Computed values

Compound  System  Theory  Remark  Result
[In(C2H6O2)(H2O)5]3+ (solvent: water)  octahedral, singlet, ligand bound by 1 alcohol OH, protonated at alcohol O and coordinated alcohol O; ligand, in any protonation state: ethylene glycol  ωB97M-V/SMD//B3LYP-D4 with no outer waters  -  intrinsic atomic orbital charge on In 1.74 e; intrinsic atomic orbital charge on the ethylene glycol ligand 0.35 e; mean intrinsic atomic orbital charge per water ligand 0.18 e; intrinsic atomic orbital charge on the most positive H 0.451 e
Si at the coherent interface of Rh(111) with Ru(0001)  one solute atom per 0.75 nm², matched at 1:1 surface cells, rotated by 0°, Ru strained by -0.6% and -0.6%  DFT (PBEsol)  the same calculation in r2SCAN missed its lab check; an idealized interface, with no sites tried inside the Ru; the conductor would break within itself first  Rice-Wang change in the work of separation per solute atom (negative if embrittling) (solute on the Ru fracture surface) 0.51 eV
AlI adsorbed on Al/Rh-terminated RhAl(110)  -  optB88-vdW//rev-vdW-DF2  the same calculation in rev-vdW-DF2 missed its lab check  adsorption energy (negative if bound) -3.04 eV; formation energy (against Al(s), HI(g) and H2(g)) -2.72 eV
N-covered Cu(110) at a coverage of 2.8 N atoms/nm², starting from the clean surface  reaction NH3(g) → N(surface) + 3/2 H2(g), 0.72 nm² surface cell  RPBE//r2SCAN+rVV10  r2SCAN+rVV10 missed its lab check  mean reaction energy (from zero up to this coverage) 2.13 eV